Q: What does the Bethe-Salpeter equation for an X-ray absorption spectrum (on r²SCAN's bands) give for tetragonal Ba$_5$OS$_4$ (space group No. 79)?
A: The O K-edge XANES first-peak cross section (BSE) is 1.92 Mb.

Q: What does the Bethe-Salpeter equation for an X-ray absorption spectrum (on r²SCAN's bands) give for monoclinic potassium tetratitanate (K$_2$Ti$_4$O$_9$) (space group No. 12) (remark: at one of O's 9 sites)?
A: The O K-edge XANES first-peak cross section (BSE) is 1.60 Mb.

Task: estimate the the Bethe-Salpeter equation for an X-ray absorption spectrum (on r²SCAN's bands) result for orthorhombic dibarium silicate (remark: at one of O's 3 sites).
Answer: O K-edge XANES first-peak cross section (BSE) 2.30 Mb

Task: estimate the the Bethe-Salpeter equation for an X-ray absorption spectrum (on r²SCAN's bands) result for Rb2MoO4 (space group C2/m) (remark: at one of O's 3 sites).
Answer: O K-edge XANES first-peak cross section (BSE) 3.01 Mb

Task: estimate the the Bethe-Salpeter equation for an X-ray absorption spectrum (on r²SCAN's bands) result for monoclinic Ba$_2$Sn$_3$O$_8$ (space group No. 12) (remark: at one of O's 3 sites).
Answer: O K-edge XANES first-peak cross section (BSE) 1.32 Mb

Task: estimate the the Bethe-Salpeter equation for an X-ray absorption spectrum (on r²SCAN's bands) result for SrAlTaO5 (space group C2/c) (remark: at one of O's 3 sites).
Answer: O K-edge XANES first-peak cross section (BSE) 1.33 Mb

Q: What does the Bethe-Salpeter equation for an X-ray absorption spectrum (on r²SCAN's bands) give for Rb2TeO3 (space group C2/m) (remark: at one of O's 2 sites)?
A: The O K-edge XANES first-peak cross section (BSE) is 2.75 Mb.